- Ga3 Rh2 Ru1 Sc3 (P-62m, #189), (10-10) slab, thickness t = 6.3 Å: r2SCAN mean nearest-neighbour distance 2.598 Å, film thickness (nucleus to nucleus) 4.526 Å, shortest interatomic distance d_min 2.531 Å
- Mo1 Ni1 P2 Sr1 (I-4m2, #119), (100) slab, thickness t = 7.8 Å: PBEsol mean nearest-neighbour distance 2.431 Å, film thickness (nucleus to nucleus) 5.826 Å, shortest interatomic distance d_min 2.203 Å
- Zn5S2Te3 (I-4m2), (100) surface, 4.1 Å film: HSE06 mean nearest-neighbour distance 2.420 Å, film thickness (nucleus to nucleus) 3.921 Å, shortest interatomic distance d_min 2.244 Å
- Ga3 Nb4 Ta1 (I4/mcm, #140), (101) slab, thickness t = 6.8 Å: r2SCAN mean nearest-neighbour distance 2.672 Å, film thickness (nucleus to nucleus) 5.663 Å, shortest interatomic distance d_min 2.592 Å
- As2 Na5 Rb1 (Immm, #71), (010) slab, thickness t = 8.9 Å: HSE06 mean nearest-neighbour distance 2.987 Å, film thickness (nucleus to nucleus) 7.428 Å, shortest interatomic distance d_min 2.837 Å
- TeO3 (C2/m), sheet, 2 layers: HSE06+D3 mean nearest-neighbour distance 1.931 Å, thickness between the outermost atoms 7.084 Å, mean interlayer distance 4.940 Å
- LiTl2GaF6 (P-3m1), (11-20) surface, 8.8 Å film: HSE06 mean nearest-neighbour distance 2.038 Å, film thickness (nucleus to nucleus) 8.595 Å, shortest interatomic distance d_min 1.848 Å
- Y3AuAl3Ge2 (P-62m), (10-10) surface, 18.1 Å film: r2SCAN mean nearest-neighbour distance 2.766 Å, film thickness (nucleus to nucleus) 17.05 Å, shortest interatomic distance d_min 2.639 Å
- Ni1 Sc1 Sn1 (P-62m, #189), (10-10) slab, thickness t = 12.3 Å: r2SCAN mean nearest-neighbour distance 2.636 Å, film thickness (nucleus to nucleus) 10.81 Å, shortest interatomic distance d_min 2.564 Å
- S1 Sb2 Se1 Te1 (C2/m, #12), 2D form, 2-layer slab: r2SCAN+D3(BJ) mean nearest-neighbour distance 2.824 Å, thickness between the outermost atoms 16.91 Å, mean interlayer distance 9.894 Å
- Al3 Zr2 (Fdd2, #43), (100) slab, thickness t = 7.2 Å: r2SCAN mean nearest-neighbour distance 2.719 Å, film thickness (nucleus to nucleus) 6.081 Å, shortest interatomic distance d_min 2.615 Å
- Co1 Ir2 Sc3 (P-3m1, #164), (10-10) slab, thickness t = 11.6 Å: PBEsol mean nearest-neighbour distance 2.622 Å, film thickness (nucleus to nucleus) 10.31 Å, shortest interatomic distance d_min 2.352 Å
- Ag1 Al3 Cu1 (P-3m1, #164), (11-20) slab, thickness t = 8.4 Å: r2SCAN mean nearest-neighbour distance 2.526 Å, film thickness (nucleus to nucleus) 6.946 Å, shortest interatomic distance d_min 2.475 Å
- YScAgZn (F-43m), (110) surface, 4.9 Å film: r2SCAN mean nearest-neighbour distance 2.811 Å, film thickness (nucleus to nucleus) 3.135 Å, shortest interatomic distance d_min 2.754 Å
- Al3 Cu1 Ru1 (I4mm, #107), (110) slab, thickness t = 8.8 Å: r2SCAN mean nearest-neighbour distance 2.527 Å, film thickness (nucleus to nucleus) 6.844 Å, shortest interatomic distance d_min 2.457 Å
- C2 N2 Nb3 Ti1 (I4/mmm, #139), (100) slab, thickness t = 4.4 Å: r2SCAN mean nearest-neighbour distance 2.106 Å, film thickness (nucleus to nucleus) 2.421 Å, shortest interatomic distance d_min 2.016 Å